Simulation summary

an O vacancy near the interface of SiO2 on Si3N4, 2.6 Å into the amorphous SiO2 from interface 2, at a site bonded to 2 Si by HISS (remark: one site in one model; a metastable level in HSE06; not converged with the cell's size; the same calculation in HSE06 missed its lab check) → transition level above valence band of amorphous Si3N4 (+2/+1) 1.69 eV